At the RPBE on rescaled r2SCAN geometries level, a single O atom inserted into amorphous Ru50Ta50 (mean over cells, most stable site half filled in equilibrium with ideal triplet O2 gas) (remark: not checked against measurements; a learned potential made the glass) shows a log10 of the gas pressure in bar (25 °C) of -83.0, a log10 of the gas pressure in bar (100 °C) of -64.4 and a log10 of the gas pressure in bar (400 °C) of -31.6.

At the RPBE on rescaled r2SCAN geometries level, a single Cl atom inserted into amorphous WN (mean over cells, most stable site half filled in equilibrium with ideal Cl2 gas) (remark: not checked against measurements; a most stable site has a host atom moved to another place, and a lower one may have been missed; the glass itself settled at a site, which makes this unsure; a learned potential made the glass) shows a log10 of the gas pressure in bar (25 °C) of 24.7, a log10 of the gas pressure in bar (100 °C) of 21.6 and a log10 of the gas pressure in bar (400 °C) of 16.1.

At the PBEsol on rescaled r2SCAN geometries level, an extra N atom in amorphous Ti37Al27C36 (mean over cells, most stable site half filled in equilibrium with ideal N2 gas) (remark: not checked against measurements; the glass itself settled at a site, which makes this unsure; a learned potential made the glass) shows a log10 of the gas pressure in bar (25 °C) of -67.3, a log10 of the gas pressure in bar (100 °C) of -51.9 and a log10 of the gas pressure in bar (400 °C) of -24.9.

At the PBEsol on rescaled r2SCAN geometries level, a single O atom inserted into amorphous WSi2 (mean over cells, most stable site half filled in equilibrium with ideal triplet O2 gas) (remark: not checked against measurements; the glass itself settled at a site, which makes this unsure; a learned potential made the glass) shows a log10 of the gas pressure in bar (25 °C) of -86.7, a log10 of the gas pressure in bar (100 °C) of -67.4 and a log10 of the gas pressure in bar (400 °C) of -33.2.

At the RPBE on rescaled r2SCAN geometries level, an extra F atom in amorphous TaN (mean over cells, most stable site half filled in equilibrium with ideal F2 gas) (remark: not checked against measurements; a learned potential made the glass) shows a log10 of the gas pressure in bar (25 °C) of -102.4, a log10 of the gas pressure in bar (100 °C) of -80.1 and a log10 of the gas pressure in bar (400 °C) of -40.7.

At the r²SCAN level, an extra N atom in amorphous Ta36Si14N50 (mean over cells, most stable site half filled in equilibrium with ideal N2 gas) (remark: not checked against measurements; the glass itself settled at a site, which makes this unsure; a cell of the glass isn't fully settled; a learned potential made the glass) shows a log10 of the gas pressure in bar (25 °C) of -51.3, a log10 of the gas pressure in bar (100 °C) of -39.1 and a log10 of the gas pressure in bar (400 °C) of -17.5.

At the PBEsol on rescaled r2SCAN geometries level, an extra F atom in amorphous Ta36Si14N50 (mean over cells, most stable site half filled in equilibrium with ideal F2 gas) (remark: not checked against measurements; a cell of the glass isn't fully settled; a learned potential made the glass) shows a log10 of the gas pressure in bar (25 °C) of -117.1, a log10 of the gas pressure in bar (100 °C) of -91.8 and a log10 of the gas pressure in bar (400 °C) of -47.0.

According to r²SCAN, a single O atom inserted into amorphous Ta50Si20N30 (mean over cells, most stable site half filled in equilibrium with ideal triplet O2 gas) (remark: not checked against measurements; the glass itself settled at a site, which makes this unsure; a learned potential made the glass) has a log10 of the gas pressure in bar (25 °C) of -107.5, a log10 of the gas pressure in bar (100 °C) of -84.0 and a log10 of the gas pressure in bar (400 °C) of -42.4.

According to PBEsol on rescaled r2SCAN geometries, an extra H atom in amorphous Ir45Ta55 (mean over cells, most stable site half filled in equilibrium with ideal H2 gas) (remark: the same calculation in r2SCAN missed its lab check on diffusion barriers; a learned potential made the glass) has a log10 of the gas pressure in bar (25 °C) of -11.0, a log10 of the gas pressure in bar (100 °C) of -7.4 and a log10 of the gas pressure in bar (400 °C) of -1.0.

According to PBEsol on rescaled r2SCAN geometries, a single Cl atom inserted into amorphous Ta2N (mean over cells, most stable site half filled in equilibrium with ideal Cl2 gas) (remark: not checked against measurements; the glass itself settled at a site, which makes this unsure; a most stable site has a host atom moved to another place, and a lower one may have been missed; a cell of the glass isn't fully settled; a learned potential made the glass) has a log10 of the gas pressure in bar (25 °C) of -20.1, a log10 of the gas pressure in bar (100 °C) of -14.2 and a log10 of the gas pressure in bar (400 °C) of -3.9.

At the r²SCAN level, a single O atom inserted into amorphous Ta75Si25 (mean over cells, most stable site half filled in equilibrium with ideal triplet O2 gas) (remark: not checked against measurements; the glass itself settled at a site, which makes this unsure; a learned potential made the glass) shows a log10 of the gas pressure in bar (25 °C) of -126.9, a log10 of the gas pressure in bar (100 °C) of -99.5 and a log10 of the gas pressure in bar (400 °C) of -50.9.

At the r²SCAN level, a single Cl atom inserted into amorphous Ta36Si14N50 (mean over cells, most stable site half filled in equilibrium with ideal Cl2 gas) (remark: not checked against measurements; a most stable site has a host atom moved to another place, and a lower one may have been missed; the glass itself settled at a site, which makes this unsure; a learned potential made the glass) shows a log10 of the gas pressure in bar (25 °C) of -21.6, a log10 of the gas pressure in bar (100 °C) of -15.4 and a log10 of the gas pressure in bar (400 °C) of -4.6.

At the PBEsol on rescaled r2SCAN geometries level, a single F atom inserted into amorphous TiSi (mean over cells, most stable site half filled in equilibrium with ideal F2 gas) (remark: not checked against measurements; a site's energy may be too low, if the glass itself settled; a most stable site has a host atom moved to another place, and a lower one may have been missed; a learned potential made the glass) shows a log10 of the gas pressure in bar (25 °C) of -91.2, a log10 of the gas pressure in bar (100 °C) of -71.1 and a log10 of the gas pressure in bar (400 °C) of -35.6.

According to PBEsol on rescaled r2SCAN geometries, a single O atom inserted into amorphous Ti35Al15N50 (mean over cells, most stable site half filled in equilibrium with ideal triplet O2 gas) (remark: not checked against measurements; a most stable site has a host atom moved to another place, and a lower one may have been missed; a learned potential made the glass) has a log10 of the gas pressure in bar (25 °C) of -156.4, a log10 of the gas pressure in bar (100 °C) of -123.0 and a log10 of the gas pressure in bar (400 °C) of -64.0.

According to RPBE on rescaled r2SCAN geometries, a single H atom inserted into amorphous Mo2C (mean over cells, most stable site half filled in equilibrium with ideal H2 gas) (remark: not checked against measurements; a learned potential made the glass) has a log10 of the gas pressure in bar (25 °C) of 7.9, a log10 of the gas pressure in bar (100 °C) of 7.6 and a log10 of the gas pressure in bar (400 °C) of 7.3.

According to RPBE on rescaled r2SCAN geometries, a single H atom inserted into amorphous Ti60Ni40 (mean over cells, most stable site half filled in equilibrium with ideal H2 gas) (remark: the same calculation in r2SCAN missed its lab check on diffusion barriers; a learned potential made the glass) has a log10 of the gas pressure in bar (25 °C) of -11.6, a log10 of the gas pressure in bar (100 °C) of -7.9 and a log10 of the gas pressure in bar (400 °C) of -1.2.

According to PBEsol on rescaled r2SCAN geometries, a single H atom inserted into amorphous TiN (mean over cells, most stable site half filled in equilibrium with ideal H2 gas) (remark: not checked against measurements; a learned potential made the glass) has a log10 of the gas pressure in bar (25 °C) of -17.3, a log10 of the gas pressure in bar (100 °C) of -12.4 and a log10 of the gas pressure in bar (400 °C) of -3.7.

According to PBEsol on rescaled r2SCAN geometries, a single F atom inserted into amorphous WN (mean over cells, most stable site half filled in equilibrium with ideal F2 gas) (remark: not checked against measurements; a cell of the glass isn't fully settled; a learned potential made the glass) has a log10 of the gas pressure in bar (25 °C) of -75.5, a log10 of the gas pressure in bar (100 °C) of -58.5 and a log10 of the gas pressure in bar (400 °C) of -28.5.